compound & system & theory & remark & C_Q(⁶⁷Zn) [MHz] & EFG asymmetry parameter η \\
\hline
In-Ga-Zn oxide (amorphous, 1:1:4 metal atomic ratio) & Zn atom (bonded to 5 O; 2.65 Å from the defect) at interstitial H (charge +1; as a hydroxyl; nearest metals Zn at 2.4 Å, Zn at 2.4 Å, Zn at 2.5 Å, Zn at 2.7 Å and In at 2.7 Å) & r2SCAN & such values missed their lab check; a learned potential made the glass; the sign means little, as η is near 1 & 8.9 & 0.95 \\